Computed values

r²SCAN+rVV10 run on rhodium (111) surface, bare before adsorption, with 4.0 × 10¹⁴ I atoms/cm² adsorbed, 0.75 nm² surface cell (remark: from a provisional projection; r2SCAN+rVV10's magnetism here may be an artefact) finished: mean iodine–rhodium ICOHP for added iodine bound to 3 rhodium atoms in a face-centered cubic hollow site = -1.79 eV, average I-Rh bond order (ICOBI) for added I at an fcc hollow site bonded to 3 Rh = 0.31